Calculated properties

At the DFT-r2SCAN level, CuAl3Se (P-3m1) (spin-orbit: if heavy) shows a r2SCAN resistivity of a square wire of width 8 nm at 300 K, including any spin-orbit correction of 30.2 μΩ cm.